Computed values

Task: estimate the rev-vdW-DF2 result for the H-transfer step from adsorbed CH$_{3}$CCH to the W(110) surface, CH$_{3}$CCH* → CH$_{3}$CC* + H* (remark: this method missed its lab check).
Answer: activation energy (E$_{a}$) relative to the adsorbed reactant state 1.12 eV and E$_{a}$,app (from the gas-phase reactant) -3.29 eV

Task: estimate the DFT (r2SCAN) result for an O atom (bonded to 1 In, 1 Ga and 1 Zn; 3.14 Å from the defect) at an O vacancy (charge 0; the missing O was bonded to 2 In and 1 Ga; nearest metals In at 1.3 Å, In at 1.8 Å, Ga at 2.9 Å, Zn at 3.3 Å and Zn at 3.5 Å) in amorphous In-Ga-Zn oxide (In:Ga:Zn = 1:3:2) (remark: not checked against measurements; a learned potential made the glass; with the core hole its sign may differ).
Answer: initial-state chemical shift of the O 1s binding energy from its mean in the defect-free film -0.32 eV and initial-state O 1s core-level binding energy shift relative to the same atom in the defect-free structure 0.13 eV

Task: estimate the PBEsol ΔSCF on r2SCAN+rVV10 geometries result for an F atom (in F5W; bonded to W; F-W 1.89 Å; one of 4 alike) of the adsorbed product of the step WF6 → WF5* + F* on pristine GaAs (110) facet (coverage 0.74 per nm²) (remark: not checked against measurements; the product may have lower forms; less sure, as electrons probably drifted into a level that the hole pulls down).
Answer: F 1s core-electron binding energy shift (ΔCEBE) relative to F bound to W in an isolated WF$_{6}$ molecule -3.29 eV

Q: What does hybrid DFT (HSE06) give for substitutional Sc on the La site (Sc$_\text{La}$) in hexagonal La$_{2}$O$_{3}$ (charge +1, spin 1/2, about Cs symmetry, nucleus: La with 7 O at 2.30 to 2.74 Å, 2.74 Å from the atom with the most spin) (remark: the isotropic part lacks core polarization)?
A: The lanthanum-139 principal hyperfine constant closest to zero is 25.7 MHz, the intermediate-magnitude principal value of the HFC tensor A(¹³⁹La) is -33.3 MHz and the largest-magnitude principal value of the ¹³⁹La hyperfine tensor is -33.6 MHz.